| Compound | Symmetry | Case | Method | Remark | Result |
|---|---|---|---|---|---|
| Wulff-shaped particle of tetragonal (P42/nmc) HfO2 | - | bare, from bulk and surface energies alone | LDA on r²SCAN+rVV10 geometries | the same calculation in r2SCAN+rVV10 missed its lab check; rough under about 2 nm | equivalent sphere diameter below which it is more stable than the monoclinic (P21/c) phase (at that phase's density) 0.86 nm |
| the gas-phase dissociative ionization e⁻ + P(CF3)3 → P(CF3)2⁺ (rearranged) + CF3 + 2 e⁻ | - | - | r²SCAN-D4//ωB97X-D3(BJ) | not checked against measurements | thermochemical threshold Eth(0 K) 11.21 eV |
| dehydrated amorphous SiO₂ with strained, exposed Si sites and 1.4 free OH/nm² | - | Si atom (bonded to 3 C and N; one of 2 alike) of intact adsorbed SiMe3(NHSiMe3), coverage 0.69 per nm² | PBEsol ΔSCF on r²SCAN+rVV10 geometries | not checked against measurements; one small patch, and a learned potential made the glass; the surface is metastable, as it has a lower form | core-level Si 2p3/2 binding-energy shift (relative to Si bonded to N and 3 C in gaseous SiMe3(NHSiMe3)) 1.18 eV |
| 3-hexyne adsorbed on bare θ-TaN(0001), ending in Ta | - | coverage 1.12 per nm², intact | vdW-DF2 | the same calculation in r2SCAN+rVV10 missed its lab check; the surface is metastable, as it has a lower form | adsorption energy E_ads (negative = exothermic) -3.87 eV |
| ordered In₀.₇₅Al₀.₂₅As | P4̄3m, No. 215 | substitutional chromium impurity at the indium site, an ordered alloy | DFT-HSE06 | this method missed its lab check | lowest stable defect charge state -1 e |
| InGaZnO₄ in the amorphous phase | - | Ga atom (neighbours O at 1.85, 1.87, 1.89 and 1.95 Å; nearest metal Zn at 3.12 Å; 3.78 Å from the defect) at an O vacancy (charge +2; the missing O was bonded to 3 In and 1 Ga; nearest metals In at 2.2 Å, Ga at 2.2 Å, In at 2.4 Å, In at 2.9 Å and Zn at 3.5 Å) | LAK ΔSCF on r²SCAN geometries | not checked against measurements; a learned potential made the glass; without the cell's charged background, about 0.2 eV higher per unit of positive charge | Ga 2p XPS binding energy shift vs. the mean over Ga atoms in the defect-free film 0.90 eV |
| gaseous LaH(NHMe)2 | - | name: hydridobis(methylamido)lanthanum | B2GP-PLYP-D3(BJ)//ωB97X-D3(BJ) | not checked against measurements | ionisation energy (vertical) 8.05 eV; adiabatic IP (cation undergoes rearrangement) 5.87 eV; VEA 0.20 eV; EA (adiabatic) 0.37 eV; VDE (anion) 0.45 eV |
| aqueous Ge-Si scission with NH₃ as the etching species (Ge(SiH₃)(OH)₂-SiH₃ cluster for SiGe) | - | 3 further explicit waters, etchant at 1 mol/L, direct path with no adduct | LC-ωPBE-D3(BJ)/SMD//B3LYP-D4 | this method missed its lab check | ΔG of the reactant complex vs. separated reactants (25 °C) 21.0 kJ/mol; ΔG of the intermediate vs. separated reactants (bond broken, new group bound to the center, 25 °C) 148.8 kJ/mol; ΔG(separated reactants → TS2) at 25 °C (H transfer) 147.5 kJ/mol; G(product complex) − G(separated reactants) at 25 °C 25.3 kJ/mol |
| a 5-atom Mo cluster on β-Si3N4(10-10) with 4.5 NH2 and 4.5 NH per nm² | - | lowest form found, unreacted with the surface | rev-vdW-DF2 | the same calculation in r2SCAN+rVV10 missed its lab check | formation energy per atom relative to the bulk metal 2.73 eV; per-atom atomisation energy of the adsorbed cluster into gas-phase atoms, leaving the clean slab 4.03 eV |
| bare (111)-oriented copper surface | - | C atom (in C5CrO5; bonded to O and Cr) of reacted Cr(CO)6 (split into C5CrO5 (on Cu) and CO (on Cu)), coverage 1.14 per nm² | RPBE ΔSCF on r²SCAN+rVV10 geometries | not checked against measurements; other products may be lower; a charge-transfer final state, so the main line may lie higher | XPS chemical shift of C 1s vs. C bonded to O and Cr in the free Cr(CO)₆ molecule, corrected by adding the adsorbate-free surface's work function -2.69 eV |
| TiN(111), with a full layer of O in the places of the next N, and H on one O in three | - | surface O atom (bonded to 3 Ti; 0.1 Å below the adsorbate-free surface's top heavy atom; one of 3 alike) beside reacted Sn(NMe2)4 (split into C6H20N3Sn (with H2 from the slab, with no bond to the surface) and C2H7N (with H from the slab, with no bond to the surface)), coverage 1.08 per nm² | r²SCAN on r²SCAN+rVV10 geometries | an idealized termination; other products may be lower | ground-state Bader charge of O -1.23 e; Bader charge of O with the core hole (hole charge included) -0.81 e |
| conversion of MoONCl₃* and H* to MoONCl₂* and HCl* on the mixed Mo–N termination of β-Mo₂N(001) | - | - | r²SCAN+rVV10//rev-vdW-DF2 | this method puts whole depositions too far uphill | reaction energy for separately adsorbed reactants and products 0.49 eV |